Calculated properties

Task: estimate the optB86b-vdW result for a bilayer of α-In2Se3-type In2S3 (fourfold side down) midway between AbBcA BcCaB and AbBcA CaAbC stacking (stacking notation starts at the bottom, capitals mark anions) (remark: not checked against measurements; rough, as the gap is nearly or fully closed; a layer's own planes slip at some shifts, so it may keep its form only by symmetry; sensitive to the choice of valence shells).
Answer: energy relative to AbBcA BcCaB stacking 23.46 meV per unit cell and interlayer spacing d (between the facing atomic planes) 3.058 angstrom

Task: estimate the r2SCAN+rVV10 result for a bilayer of α-In2Se3-type Ga2S3 (fourfold side down) with its upper layer shifted 1/6 of the cell's long diagonal from AbBcA AbBcA stacking (sites lettered from the bottom, anions in capitals, AbBcA BcCaB is at 1/3) (remark: not checked against measurements).
Answer: energy relative to AbBcA BcCaB stacking 40.10 meV per unit cell, interlayer spacing d (between the facing atomic planes) 3.443 angstrom and potential step (top vacuum minus bottom vacuum) -3112.4 mV

Task: estimate the optB86b-vdW result for a bilayer of α-In2Se3-type Ga2Se3 (fourfold side down) in AbBcA CaAbC stacking (stacking notation starts at the bottom, capitals mark anions) (remark: not checked against measurements; rough, as the gap is nearly or fully closed; sensitive to the choice of valence shells).
Answer: energy relative to AbBcA BcCaB stacking 9.4 meV per unit cell and interlayer spacing d (between the facing atomic planes) 3.205 angstrom

Q: What does HSE06-D3(BJ) on r2SCAN+rVV10 geometries give for a bilayer of α-In2Se3 (fourfold side down) midway between AbBcA BcCaB and AbBcA CaAbC stacking (stacking notation starts at the bottom, capitals mark anions) (remark: not checked against measurements; a layer's own planes slip at some shifts, so it may keep its form only by symmetry; sensitive to the layer spacing, which this method didn't relax)?
A: The energy relative to AbBcA BcCaB stacking is 38.00 meV per unit cell.